alpha-Al2O3 [R-3c], interstitial In, in the lowest form on its migration path
functional: HSE06 hybrid DFT
remark: a rival form or path lies close; not checked against measurements
relaxation volume in charge state +1 with the Fermi level at the valence band maximum: 28.3 Å^3
relaxation volume for q = +1, EF at the CBM: 36.5 Å^3